{"compound": "C13H10Br2N2O", "space_group": "C2/c", "method": "DFT-r2SCAN", "non-SOC r2SCAN band gap [eV]": 3.57}
{"compound": "AsSBr", "space_group": "P21/c", "method": "DFT-r2SCAN", "non-SOC r2SCAN band gap [eV]": 2.17, "measured": "AsSBr (phase not stated): band gap = 2.5 eV (thermal gap from conductivity, conductivity versus temperature)"}
{"compound": "NaLi2CuS2", "space_group": "Ibam", "method": "DFT-r2SCAN", "non-SOC r2SCAN band gap [eV]": 2.57}
{"compound": "Sr5N2Se2", "space_group": "C2/m", "method": "DFT-r2SCAN", "non-SOC r2SCAN band gap [eV]": 1.06}